DFT results

Q: What does r²SCAN+rVV10 give for a neutral V_Ag center (3-fold site) in Ag5HgSbO6 in P-31c (26-atom cell, μi = μi(pure element)) (remark: doubtful: it includes the strain energy of another functional's geometry)?
A: The formation energy is 1.4 eV.

Q: What does DFT-LDA give for a Ga_Ge center (site 6 of 7) in ordered Sn0.125Ge0.875 in R3m (substituted fraction x = 1/28) (remark: doubtful: it includes the strain energy of another functional's geometry)?
A: The substitution energy E_sub is 0.0 eV.

Task: estimate the DFT (PBEsol) result for a Lu_Ca center in ordered Ca0.5Sr0.5F2 in R-3m (substituted fraction x = 1/4) (remark: doubtful).
Answer: total magnetization of the cell 0.111 μB and largest on-site spin moment 0.004 μB

Task: estimate the r²SCAN+rVV10 result for the (110) surface of Pb4SSe3 in P4/mmm (12.1 Å film) (remark: doubtful: it includes the strain energy of another functional's geometry).
Answer: E_surf 0.3 J/m²

Q: What does r²SCAN0 give for the (010) surface of Na2LiRh3O6 in C2/m (14.1 Å film) (remark: doubtful: the step to a band edge, which was taken from another method's bands, may not hold here)?
A: The VBM depth below vacuum is 4.6 eV.

Q: What does MACE-MPA-0 (machine-learned potential) give for Mn3Pd3Si2Ge in P-6?
A: The θD from elastic constants is 359.7 K.

Task: estimate the DFT (PBEsol) result for a F_C center in delta-WC (substituted fraction x = 1/18).
Answer: substitution energy E_sub 1.4 eV

Q: What does r2SCAN meta-GGA give for CsKTl2O2 in P-1?
A: The calculated largest energy gap near the Fermi level is 1.656 eV and the calculated highest occupied to lowest unoccupied eigenvalue gap is 1.656 eV.

Q: What does PBE+D3(BJ) give for a sheet of SrH4O3 in Pmc21 (1 layer)?
A: The CBM effective mass is 0.68 m_e.

Q: What does optB88-vdW give for VBrCl in Cm?
A: The largest on-site spin moment is 2.564 μB.

Task: estimate the DFT-LDA result for an Al_Pb center in PbNbO3 in Pm-3m (substituted fraction x = 1/8) (remark: doubtful: it includes the strain energy of another functional's geometry).
Answer: substitution energy E_sub 0.3 eV

Q: What does PBE+D4 give for a sheet of CdI2?
A: The VBM depth below vacuum is 6.4 eV.

Q: What does HSE03 give for HfZrTi2O8 in Imm2?
A: The calculated bandgap energy is 3.6 eV.

Q: What does r2SCAN meta-GGA give for Cd6S4TeSe in Cm?
A: The formation enthalpy is -0.6 eV per atom.

Q: What does DFT-LDA give for a 2D slab of δ-GaSe in P6_3mc (1-layer-thick film)?
A: The E_vac − E_CBM is 4.2 eV.
In experiments on GaSe (phase not stated), the electron affinity is 3.35 eV.

Task: estimate the DFT (PBEsol) result for a neutral V_Ga center in NaGaSe2 in I4/mcm (32-atom cell, μi = μi(pure element)) (remark: doubtful).
Answer: formation energy 4.4 eV

Task: estimate the r2SCAN meta-GGA result for a neutral V_Th center in ThAu2Al2 in P4/nmm (simulation box of 30 atoms).
Answer: DOS near EF (about ±0.4 eV) 0.447 states/eV per atom

Q: What does DFT (PBE) give for Mn substituting for Ta in TaFe2 in P63/mmc (1 in 12)?
A: The unit-cell parameter a is 4.785 Å, the unit-cell parameter c is 7.818 Å, the average distance from the impurity site to the 16 nearest atoms is 2.816 Å and the ΔV/V (per-atom volumes) is -0.381 %.

Task: estimate the DFT (PBEsol) result for Ag5CuSn2 in Pmm2.
Answer: DOS near EF (about ±0.4 eV) 0.265 states/eV per atom

Task: estimate the DFT (PBEsol) result for rhombohedral Sb.
Answer: DOS near EF (about ±0.4 eV) 0.190 states/eV per atom

Task: estimate the DFT-LDA result for rock-salt SnTe (001) (9.4 Å thick film).
Answer: calculated bandgap energy 0.2 eV
Experiment gives bulk SnTe (Fm-3m) a band gap of 0.3 eV (0 K).

Task: estimate the MACE-MPA-0 (machine-learned potential) result for FePt2Ni in P4/mmm.
Answer: mean atomic volume 14 Å³ per atom

Task: estimate the DFT (PBE) result for a vanadium dopant on a Ti site in MgTiN2 in Pnma (12.5% V substitution) (remark: doubtful: the cell isn't fully relaxed).
Answer: total magnetization of the cell 0.777 μB and largest on-site spin moment 0.537 μB

Task: estimate the DFT (PBEsol) result for Pt3Pd2 (100) in C2/m (4.0 Å thick film).
Answer: DOS near EF (about ±0.2 eV) 1.528 states/eV per atom